First-principles data

Calculations on the (10-10) surface of RuRh (space group P-3m1) (9.3 Å film) with r²SCAN yield a mean distance to the nearest neighbour of 2.596 Å, a distance between the film's outermost nuclei of 7.595 Å and a shortest distance between two atoms of 2.559 Å.
With HSE06, we obtain for the (010) surface of LaYS3 (space group P21/m) (11.9 Å film) a mean distance to the nearest neighbour of 2.662 Å, a distance between the film's outermost nuclei of 11.27 Å and a shortest distance between two atoms of 2.563 Å.
Calculations on the (10-10) surface of ScIrSn (space group P-62m) (19.5 Å film) with r²SCAN yield a mean distance to the nearest neighbour of 2.736 Å, a distance between the film's outermost nuclei of 17.75 Å and a shortest distance between two atoms of 2.683 Å.
Calculations on the (110) facet of Ca2AuGa (space group P4/mmm) (7.6 Å film) with PBEsol yield a mean distance to the nearest neighbour of 3.053 Å, a distance between the film's outermost nuclei of 5.200 Å and a shortest distance between two atoms of 2.932 Å.
With r²SCAN, we obtain for the (100) facet of LaPtGe3 (space group I4mm) (9.0 Å film) a mean distance to the nearest neighbour of 2.606 Å, a distance between the film's outermost nuclei of 7.095 Å and a shortest distance between two atoms of 2.391 Å.
Calculations on the (11-20) facet of V3Ru4Zn (space group R-3m) (4.2 Å film) with r²SCAN yield a mean distance to the nearest neighbour of 2.410 Å, a distance between the film's outermost nuclei of 2.704 Å and a shortest distance between two atoms of 2.317 Å.
With r²SCAN, we obtain for the (001) facet of TaNi4P2 (space group P42/mnm) (5.2 Å film) a mean distance to the nearest neighbour of 2.259 Å, a distance between the film's outermost nuclei of 3.716 Å and a shortest distance between two atoms of 2.178 Å.
Calculations on the (11-20) facet of Ca4S3 (space group R-3m) (9.9 Å film) with r²SCAN yield a mean distance to the nearest neighbour of 2.754 Å, a distance between the film's outermost nuclei of 7.996 Å and a shortest distance between two atoms of 2.701 Å.
With r²SCAN, we obtain for the (110) facet of MnFe3PtNi3 (space group P4mm) (9.2 Å film) a mean distance to the nearest neighbour of 2.461 Å, a distance between the film's outermost nuclei of 8.107 Å and a shortest distance between two atoms of 2.393 Å.
With r²SCAN, we obtain for the (001) facet of Sr5Sn2 (space group C2/c) (12.6 Å film) a mean distance to the nearest neighbour of 3.354 Å, a distance between the film's outermost nuclei of 11.36 Å and a shortest distance between two atoms of 3.206 Å.
With HSE06, we obtain for the (100) facet of RbAuS2 (space group Cmcm) (8.5 Å film) a mean distance to the nearest neighbour of 2.567 Å, a distance between the film's outermost nuclei of 5.797 Å and a shortest distance between two atoms of 2.339 Å.
Calculations on a film with its surfaces parallel to the (110) planes of TiNbO4 (about 7 Å thick ({100} on the underlying tetragonal axes), with Se for the outermost O) with PBEsol yield a mean distance to the nearest neighbour of 2.019 Å, a height between the outermost atoms of 8.362 Å and a distance from a replaced site to the nearest atom of the rest of the film of 2.423 Å.
Calculations on the (001) facet of TaNbWMo3 (space group P21/m) (8.5 Å film) with r²SCAN yield a mean distance to the nearest neighbour of 2.646 Å, a distance between the film's outermost nuclei of 7.582 Å and a shortest distance between two atoms of 2.555 Å.
Calculations on the (11-20) facet of Mg2LaZn2Sn2 (space group R-3m) (7.0 Å film) with r²SCAN yield a mean distance to the nearest neighbour of 2.835 Å, a distance between the film's outermost nuclei of 4.981 Å and a shortest distance between two atoms of 2.638 Å.
With PBEsol, we obtain for the (11-20) facet of GdCd2 (space group P6/mmm) (7.4 Å film) a mean distance to the nearest neighbour of 2.993 Å, a distance between the film's outermost nuclei of 5.093 Å and a shortest distance between two atoms of 2.856 Å.
Calculations on the (110) facet of CrNi5Zn4 (space group P4/mmm) (7.3 Å film) with r²SCAN yield a mean distance to the nearest neighbour of 2.419 Å, a distance between the film's outermost nuclei of 5.816 Å and a shortest distance between two atoms of 2.309 Å.